Calculated properties

single Al adatom on 1.5% biaxially tensile-strained Cu(110) by RPBE (remark: not checked against measurements) → lowest hopping diffusion barrier 0.191 eV, hopping diffusion barrier along the second easiest direction 0.971 eV, activation barrier for atomic exchange between the adatom and the surface layer 0.174 eV
single Ag adatom on 1.5% biaxially tensile-strained Mo(110) by RPBE (remark: not checked against measurements) → lowest hopping diffusion barrier 0.139 eV
single Fe adatom on uncoated TaC(100) by r2SCAN+rVV10 (remark: this method missed its lab check on barriers) → lowest hopping diffusion barrier 0.455 eV
single Re atom adsorbed on Ir(111) by r2SCAN+rVV10 (remark: this method missed its lab check on barriers) → lowest hopping diffusion barrier 0.641 eV
atomic Pb on a single SnS₂ sheet (1T polytype, isolated adatom) by rev-vdW-DF2 (remark: the same calculation in r2SCAN+rVV10 missed its lab check on barriers) → lowest hopping diffusion barrier 0.297 eV
single Mn atom adsorbed on Nb(110) by PBEsol (remark: the same calculation in r2SCAN+rVV10 missed its lab check on barriers) → lowest hopping diffusion barrier 0.277 eV
single Pb adatom on uncoated RuAl(110) by RPBE (remark: the same calculation in r2SCAN+rVV10 missed its lab check on barriers) → lowest hopping diffusion barrier 0.428 eV, hopping diffusion barrier along the second easiest direction 0.455 eV
a single Ta adatom on Au(111) under 1.5% of biaxial tension by RPBE (remark: not checked against measurements; the adatom is metastable, as it's lower once it enters or rearranges the surface) → lowest hopping diffusion barrier 0.106 eV, activation barrier for atomic exchange between the adatom and the surface layer 0.020 eV